Within r²SCAN+U shifted to the HSE06 gap, orthorhombic gadolinium orthochromite is found to have an index of refraction along a at a wavelength of 589 nm of 2.21, a refractive index n along [010] at λ = 589 nm of 2.18 and a c-axis refractive index at 589 nm of 2.20.
Yb4As2O [I4/mmm] was studied in DFT (r2SCAN), where its L* equals 55, its CIELAB red-green coordinate a* equals 3, its CIELAB b* equals -7 and its C*ab equals 8.